Calculated properties

| Formula | Space group | Case | Functional | Remark | Result |
|---|---|---|---|---|---|
| amorphous Si3N4 with 4.3 NH2 and 4.3 NH per nm² | - | reaction Ru(chd)(CO)3 → Ru(chd)(CO)2* + CO (Ru(chd)(CO)3 = tricarbonyl(1,3-cyclohexadiene)ruthenium), 1.16 nm² cell, gas at 10 Pa | transition-state theory on ωB97M-V//r2SCAN+rVV10 | r2SCAN+rVV10 missed its lab check on sticking probabilities; its edge-sharing tetrahedra may be unusually reactive; one patch of a glass that a learned potential made; the slab has a lower form | common logarithm of the net per-site reaction rate in s⁻¹ at 150 °C, competition from other reactions ignored -10.5; common logarithm of the net per-site reaction rate in s⁻¹ at 250 °C, competition from other reactions ignored -8.6; common logarithm of the net per-site reaction rate in s⁻¹ at 350 °C, competition from other reactions ignored -7.3; common logarithm of the net per-site reaction rate in s⁻¹ at 450 °C, competition from other reactions ignored -6.4 |
| R3m InGaZnO4 with Sc substituted for 6.25% of the In atoms (7.7×10²⁰ cm⁻³) | - | crystalline, Ga and Zn in distinct layers, ordered neutral dopants, lattice constants fixed at pristine r2SCAN values, SOC neglected | TASK on r2SCAN geometries | the same calculation in HSE06 missed its lab check | calculated doping-induced band gap change between the host-like band edges 0.070 eV |
| amorphous InGaZnO4 with a low mass density of 4.75 g cm⁻³ | - | O atom (bonded to 3 In and 1 Ga; 3.04 Å from the defect) at an O vacancy holding one H (charge -1; as H on metal; the missing O was bonded to 1 In, 1 Ga and 1 Zn; nearest metals In at 1.7 Å, Zn at 1.8 Å, Ga at 2.3 Å, In at 3.7 Å and In at 4.2 Å) | r2SCAN | not checked against measurements; a learned potential made the glass; metals trap two of the electrons, and in HSE06 such forms are almost never as stable as charge +1; without the cell's charged background, about 0.2 eV higher per unit of positive charge; with the core hole its sign may differ | initial-state contribution to the O 1s binding energy shift from the average over O atoms in the defect-free film -0.50 eV; O 1s binding energy shift in the initial-state approximation, relative to the same atom without the defect -0.20 eV |
| gaseous Mn(EtCp)2⁺ | - | cation of: bis(ethylcyclopentadienyl)manganese | ωB97M-V//ωB97X-D3(BJ) | - | 2S+1 (ground state) 3 |
| (101) face of alpha-cristobalite SiO2 carrying 4.9 hydroxyls per square nanometre as single silanols | - | surface O atom (bonded to H and Si, and to Zr of the adsorbate; donating an H bond to O; level with the adsorbate-free surface's top heavy atom) beside the adsorbed product of the step O-SiMe3* + ZrCl4 → O-ZrCl3* + SiMe3Cl (earlier: SiMe3(NMe2) binds at O-H and loses NMe2 as HNMe2), 0.61 nm⁻² coverage | r2SCAN ΔSCF on r2SCAN+rVV10 geometries | its lab check passed, but had no case like this; the product may have lower forms | O 1s binding energy (referenced to the vacuum level of the adsorbate-free surface, calibrated to one measured line) 539.27 eV; O 1s binding energy shift relative to the substrate peak 1.29 eV; initial-state component of the O 1s binding energy shift with respect to the substrate line 1.18 eV; ΔBE_final(O 1s) vs. substrate peak 0.11 eV |
| gas-phase negative ion formation via e⁻ + SOF → SF + O⁻ | - | - | ωB97M-V//ωB97X-D3(BJ) | not checked against measurements | thermochemical threshold at 0 K 3.90 eV |
| Co1 Si2 | Fm-3m | free-standing 1.01 nm diameter [110] nanowire, longitudinal transport at 300 K, one 24-atom Co8Si16 unit per period | RPBE on rescaled r2SCAN geometries | not checked against measurements; the k-mesh may miscount a channel; run without spin, though it may be magnetic | conductance in the ballistic limit (Fermi energy shifted by -0.2 eV) 6.89 G₀; conductance in the ballistic limit (Fermi energy shifted by -0.1 eV) 5.74 G₀; conductance in the ballistic limit (Fermi energy shifted by +0.1 eV) 5.58 G₀; conductance in the ballistic limit (Fermi energy shifted by +0.2 eV) 5.26 G₀ |
| gaseous borazine | - | N atom (bonded to H and 2 B; one of 3 alike), molecule in isolation | HSE06 ΔSCF on r2SCAN+rVV10 geometries | - | nitrogen 1s ionisation energy referred to the vacuum level and calibrated against one measured line 404.54 eV; XPS chemical shift of N 1s vs. N bonded to 3 H in NH3(g) -0.98 eV |
| gaseous V(NEtMe)2⁺ | - | triplet, cation of: bis(ethylmethylamido)vanadium | PBE0-D3(BJ)//ωB97X-D3(BJ) | the singlet is spin-contaminated, so the true gap is probably about twice this | ΔE(triplet → singlet) excluding zero-point energy 0.46 eV |
| amorphous multicomponent oxide with In, Ga and Zn cations in a mole ratio of 2:1:3 | - | O atom (bonded to 1 In, 1 Ga and 1 Zn; to 1 In, 2 Ga and 1 Zn without the defect; 3.52 Å from the defect) at interstitial H (charge -1; as H on metal; nearest metals Ga at 1.7 Å, Zn at 2.0 Å, Zn at 2.4 Å, Zn at 2.8 Å and Zn at 3.2 Å) | HSE06 on r2SCAN geometries | such values missed their lab check; a learned potential made the glass; usually not the lowest form at this charge | nuclear quadrupole coupling constant C_Q of ¹⁷O 3.54 MHz |
| MoI2* dissociation to MoI* and I* on the Mo/N termination of β-Mo2N(001) | - | - | optB88-vdW//rev-vdW-DF2 | the same calculation in rev-vdW-DF2 missed its lab check; the program warned about an electronic state | activation energy (E_a) relative to the adsorbed reactant state 0.10 eV |
| amorphous Ta2O5 with 4.7 OH/nm² | - | reaction [C4H9S]* + MoO2Cl2 → Cl* + [C4H9S]MoO2Cl at a full inhibitor layer of butanethiol (bound by BuSH + OH* → C4H9S* + H2O; 3.1 per nm²), less one molecule per cell,, 1.27 nm² periodic slab model | rev-vdW-DF2//r2SCAN+rVV10 | not checked against measurements; one patch of a glass that a learned potential made; the slab has a lower form | energy of the transition state with respect to the separated reactants -0.48 eV; activation energy from the adsorbed state 0.24 eV; reaction energy with the products still adsorbed, referenced to the separated reactants -0.93 eV; E(separated products) − E(separated reactants) -0.05 eV |